DFT results

Calculations on YThO2N (Ibca) with DFT-r2SCAN yield a ρ_calc of 7.35 g/cm³ and a cohesive energy (E_coh) of 7.26 eV per atom.